Relaxed structures from a DFT study of the etch step HF(g) → F (on 1 Ga) + H (on 1 Sb) (HF splitting its H-F bond, starting over Ga and Sb) on bare GaSb(110)

They can include metastable forms, forms that only their symmetry keeps from distorting, and reference structures, such as a clean host or a free molecule. Many lattices were held, and may come from another functional. Learned potentials proposed many of the starting structures, and made any amorphous part.

A slab (1 F, 30 Ga, 1 H and 30 Sb atoms), relaxed in r2SCAN+rVV10 with the first 24 atoms held:
62
Lattice="12.9496 0 0 0 12.209 0 0 0 22.5" pbc="T T F"
Sb 2.157 4.775 6.002
Sb 6.475 4.777 6
Sb 10.793 4.775 6.002
Sb 2.159 10.876 6
Sb 6.475 10.875 6
Sb 10.791 10.876 6
Ga 0 3.484 6.759
Ga 4.317 3.487 6.758
Ga 8.633 3.487 6.758
Ga 0 9.585 6.756
Ga 4.316 9.586 6.758
Ga 8.633 9.586 6.758
Sb 0 1.48 8.437
Sb 4.318 1.482 8.436
Sb 8.632 1.482 8.436
Ga 2.156 6.043 8.356
Ga 6.475 6.041 8.355
Ga 10.794 6.043 8.356
Sb 0 7.59 8.443
Sb 4.316 7.584 8.438
Sb 8.634 7.584 8.438
Ga 2.16 12.147 8.351
Ga 6.475 12.145 8.352
Ga 10.789 12.147 8.351
Ga 0.004 3.016 10.605
Ga 4.312 3.015 10.605
Ga 8.641 3.028 10.595
Sb 2.158 4.569 10.592
Sb 6.476 4.561 10.578
Sb 10.799 4.574 10.599
Ga 8.632 9.148 10.59
Ga 12.945 9.15 10.599
Ga 4.314 9.157 10.575
Sb 2.154 10.697 10.602
Sb 6.476 10.698 10.601
Sb 10.786 10.702 10.603
Sb 0.003 7.588 12.749
Sb 4.312 7.596 12.703
Sb 8.633 7.598 12.748
Sb 0.012 1.472 12.771
Sb 4.308 1.464 12.765
Sb 8.616 1.503 12.77
Ga 2.164 6.04 12.821
Ga 10.789 6.047 12.829
Ga 6.467 6.061 12.774
Ga 2.161 12.1 12.889
Ga 6.476 12.136 12.864
Ga 10.784 12.163 12.854
Ga 4.267 3.486 14.424
Ga 12.936 3.492 14.441
Ga 8.647 9.598 14.447
Ga 8.637 3.517 14.455
Ga 0.025 9.58 14.451
Ga 4.369 9.446 14.562
Sb 6.428 4.798 15.139
Sb 2.138 4.802 15.202
Sb 10.791 4.808 15.209
Sb 2.199 10.818 15.24
Sb 6.49 10.876 15.213
Sb 10.811 10.878 15.2
H 5.29 7.013 16.054
F 4.754 7.764 16.282

A slab (1 F, 30 Ga, 1 H and 30 Sb atoms), relaxed in r2SCAN+rVV10 with the first 24 atoms held:
62
Lattice="12.9496 0 0 0 12.209 0 0 0 22.5" pbc="T T F"
Sb 2.157 4.775 6.002
Sb 6.475 4.777 6
Sb 10.793 4.775 6.002
Sb 2.159 10.876 6
Sb 6.475 10.875 6
Sb 10.791 10.876 6
Ga 0 3.484 6.759
Ga 4.317 3.487 6.758
Ga 8.633 3.487 6.758
Ga 0 9.585 6.756
Ga 4.316 9.586 6.758
Ga 8.633 9.586 6.758
Sb 0 1.48 8.437
Sb 4.318 1.482 8.436
Sb 8.632 1.482 8.436
Ga 2.156 6.043 8.356
Ga 6.475 6.041 8.355
Ga 10.794 6.043 8.356
Sb 0 7.59 8.443
Sb 4.316 7.584 8.438
Sb 8.634 7.584 8.438
Ga 2.16 12.147 8.351
Ga 6.475 12.145 8.352
Ga 10.789 12.147 8.351
Ga 0.003 3.014 10.608
Ga 4.299 3.024 10.596
Ga 8.646 3.043 10.579
Sb 2.15 4.577 10.601
Sb 6.47 4.557 10.562
Sb 10.802 4.578 10.599
Ga 0.007 9.13 10.609
Ga 4.312 9.144 10.588
Ga 8.634 9.153 10.595
Sb 2.153 10.688 10.592
Sb 6.47 10.699 10.607
Sb 10.804 10.685 10.593
Sb 4.295 1.425 12.728
Sb 8.633 1.436 12.702
Ga 6.431 6.169 12.665
Sb 0.022 1.476 12.769
Ga 2.203 6.071 12.816
Ga 10.791 6.054 12.823
Sb 0.013 7.59 12.782
Sb 8.641 7.618 12.773
Sb 4.294 7.686 12.772
Ga 10.814 12.13 12.842
Ga 2.142 12.065 12.889
Ga 6.469 12.085 12.916
Ga 8.863 3.362 14.422
Ga 4.064 3.362 14.45
Ga 0.029 3.486 14.452
Ga 0.031 9.606 14.479
Ga 8.608 9.623 14.481
Sb 6.468 4.473 14.758
Ga 4.328 9.293 14.897
Sb 10.838 4.82 15.232
Sb 2.185 10.862 15.243
Sb 10.797 10.884 15.2
Sb 2.123 4.869 15.251
Sb 6.455 10.877 15.258
H 6.485 5.547 16.082
F 4.372 8.018 16.18
